Simulation summary

Task: estimate the r2SCAN+rVV10 with HSE06 band edges result for a H interstitial in Te₂SO₇ (No. 31) (in the growth that favours it most).
Answer: formation energy E_f of the defect with charge +1 for a Fermi level at the top of the valence band -1.86 eV, formation energy E_f of the defect with charge 0 for a Fermi level at the top of the valence band 1.61 eV and formation energy E_f of the defect with charge -1 for a Fermi level at the top of the valence band 4.84 eV

Task: estimate the r2SCAN with HSE06 band edges result for a missing Ca atom in cuspidine (Ca₄Si₂O₇F₂) (site 4e at 0.33 0.14 0.92, in the growth that favours it most) (remark: further charges may be stable).
Answer: defect formation enthalpy with the Fermi energy at midgap 0.50 eV

Task: estimate the HSE06 result for C on the O site in Lu₂WO₆ (No. 19) (site 4a at 0.18 0.64 0.82) (remark: further charges may be stable).
Answer: (+4/+1) thermodynamic transition level above the valence band edge 2.81 eV, (+4/+1) thermodynamic transition level below the conduction band edge 2.15 eV, (+1/0) thermodynamic transition level above the valence band edge 3.30 eV, (+1/0) thermodynamic transition level below the conduction band edge 1.67 eV, (0/−2) thermodynamic transition level above the valence band edge 3.38 eV and (0/−2) thermodynamic transition level below the conduction band edge 1.58 eV

Task: estimate the r2SCAN+rVV10 with HSE06 band edges result for a Bi antisite on the Se site in Ca₂Bi₂Se₅ (No. 164) (site 2d at 1/3 2/3 0.41) (remark: further charges may be stable).
Answer: (+3/−1) thermodynamic transition level above the valence band edge 0.51 eV and (+3/−1) thermodynamic transition level below the conduction band edge 0.93 eV

Task: estimate the r²SCAN result for Gd₂ZnO₄ (No. 12).
Answer: E_form -3.07 eV per atom

Task: estimate the HSE06 result for the (100) surface of Ba2InTaO6 (Fm-3m) (ending in InTaO4 over O, from the bulk band edges).
Answer: CBM depth below vacuum 0.95 eV

Q: What does r2SCAN with HSE06 band edges give for a native La interstitial in hexagonal lanthanum(III) oxide (No. 164) (remark: further charges may be stable)?
A: The (+4/+3) thermodynamic transition level above the valence band edge is 0.52 eV, the (+4/+3) thermodynamic transition level below the conduction band edge is 4.77 eV, the (+3/+2) thermodynamic transition level above the valence band edge is 3.96 eV and the (+3/+2) thermodynamic transition level below the conduction band edge is 1.33 eV.

Task: estimate the r²SCAN result for Ag3CrF7 (Cm).
Answer: μ_0M_s 0.16 T and DOS spin polarization at E_F 100 %

Task: estimate the r2SCAN+rVV10 result for scandium(III) telluride(001) surface (No. 11) (outermost layer Te, subsurface Sc).
Answer: surface energy per unit area 0.71 J m-2

Q: What does r²SCAN give for Ta₄AlC₃ MAX phase(101̄1) surface (outermost layer TaAl (out of TaAlC), subsurface Ta, C, TaC (out of Ta₂C) and C)?
A: The E_vac − E_F is 4.08 eV.

Task: estimate the HSE06 result for the (010) surface of Ba3P4O13 (P-1) (ending in half a plane of Ba over O, from the bulk band edges).
Answer: CBM depth below vacuum -0.46 eV

Task: estimate the r²SCAN result for the (11-20) surface of YMgPd (P-62m) (ending in Mg over 2 Y and, on the other side, ending in 2 Mg over 3 Pd).
Answer: mean surface energy γ 1.08 J m-2 and mean tensile surface stress τ (in-plane average) 1.1 N/m

Task: estimate the HSE06 result for S on the F site in tetragonal potassium hydrogen fluoride (remark: further charges may be stable).
Answer: (+3/+2) thermodynamic transition level above the valence band edge 3.16 eV, (+3/+2) thermodynamic transition level below the conduction band edge 6.24 eV, (+2/+1) thermodynamic transition level above the valence band edge 3.31 eV, (+2/+1) thermodynamic transition level below the conduction band edge 6.09 eV, (+1/0) thermodynamic transition level above the valence band edge 4.14 eV and (+1/0) thermodynamic transition level below the conduction band edge 5.26 eV

Q: What does PBE0 give for a missing O atom adjacent to La on the Hf site in monoclinic hafnium dioxide?
A: The association energy (energy cost of separating the pair) for La_Hf⁰ + v_O⁺² → (La_Hf-v_O)⁺² is 0.71 eV, the association energy (energy cost of separating the pair) for La_Hf⁻¹ + v_O⁺² → (La_Hf-v_O)⁺¹ is 1.28 eV, the association energy (energy cost of separating the pair) for La_Hf⁻¹ + v_O⁺¹ → (La_Hf-v_O)⁰ is 0.97 eV, the association energy (energy cost of separating the pair) for La_Hf⁻¹ + v_O⁰ → (La_Hf-v_O)⁻¹ is 0.40 eV and the association energy (energy cost of separating the pair) for La_Hf⁻¹ + v_O⁻¹ → (La_Hf-v_O)⁻² is 0.23 eV.

Q: What does r2SCAN+rVV10 with HSE06 band edges give for a missing K atom in KLi₂AsSe₄ (No. 121) (in the growth that favours it most) (remark: further charges may be stable)?
A: The formation energy E_f of the defect with charge +3 for a Fermi level at the top of the valence band is 2.19 eV, the formation energy E_f of the defect with charge +1 for a Fermi level at the top of the valence band is 1.56 eV, the formation energy E_f of the defect with charge 0 for a Fermi level at the top of the valence band is 1.33 eV and the formation energy E_f of the defect with charge -1 for a Fermi level at the top of the valence band is 1.99 eV.

Q: What does r2SCAN+rVV10 give for Ac₃Si₂S₈I (No. 15)?
A: The distance between the nearest silicon and sulfur atoms is 2.11 Å, the distance between the nearest actinium and sulfur atoms is 3.01 Å and the distance between the nearest actinium and iodine atoms is 3.46 Å.

Task: estimate the r²SCAN result for the (001) facet of Bi₂O₂(SO₄) (No. 15) (outermost layer Bi, subsurface O, from the bulk band edges).
Answer: CBM depth below vacuum 2.60 eV

Q: What does r²SCAN give for RuIr₃O₈(101) surface (No. 71) (outermost layer Ru, subsurface O and, on the other side, outermost layer O, subsurface IrO₂, O and Ir)?
A: The mean surface energy γ is 2.43 J m-2 and the mean tensile surface stress τ (in-plane average) is -0.2 N/m.

Q: What does r²SCAN give for barium fluoride phosphate(0001) surface (No. 176) (outermost layer a half layer of Ba, subsurface 3 O)?
A: The surface energy per unit area is 0.51 J m-2.

Q: What does r2SCAN with HSE06 band edges give for Sm on the Pb site in PZT 50/50 (No. 99) (in the growth that favours it most) (remark: further charges may be stable)?
A: The defect formation enthalpy with the Fermi energy at midgap is 0.05 eV.

Task: estimate the r2SCAN+rVV10 result for the (010) surface of Ba3GaS4Br (Pnma) (ending in Ba over S).
Answer: energy of the lowest unoccupied surface state below the CBM 0.20 eV and mean tensile surface stress (τ_11 + τ_22)/2 0.5 N/m

Task: estimate the r2SCAN with HSE06 band edges result for Tm on the Ca site in Sr₂CaMoO₆ (No. 14) (remark: further charges may be stable; Its formation energy is below zero at every Fermi level, so either the crystal takes up this defect in bulk, or a competing phase that would limit it isn't listed).
Answer: number of unpaired spins in the +1 charge state (4f electrons not counted) 0.00 and number of unpaired spins in the 0 charge state (4f electrons not counted) 1

Task: estimate the r2SCAN with HSE06 band edges result for a native O interstitial in potassium orthostannate (No. 2) (in the growth that favours it most).
Answer: formation energy E_f of the defect with charge +1 for a Fermi level at the top of the valence band 0.83 eV, formation energy E_f of the defect with charge 0 for a Fermi level at the top of the valence band 1.48 eV, formation energy E_f of the defect with charge -1 for a Fermi level at the top of the valence band 3.77 eV and formation energy E_f of the defect with charge -2 for a Fermi level at the top of the valence band 7.16 eV

Task: estimate the r2SCAN+rVV10 result for Na₃GeTe₃(011) surface (No. 14) (outermost layer Na, subsurface Na, from the bulk band edges).
Answer: VBM depth below vacuum 4.24 eV